{"compound": "CdBi2S4", "space_group": "R-3m, No. 166", "method": "r2SCAN+rVV10", "average volume per atom [Å3/atom]": 24.4}
{"compound": "Fe2BiNbO6", "space_group": "R3", "method": "r2SCAN+rVV10", "average volume per atom [Å3/atom]": 11.8}
{"compound": "W2Ru5Pt", "space_group": "Amm2, No. 38", "method": "HSE06", "average volume per atom [Å3/atom]": 14.0}
{"compound": "ZrNbO4", "space_group": "R-3m, No. 166", "method": "SevenNet-l3i5 (machine-learned potential)", "average volume per atom [Å3/atom]": 11.1}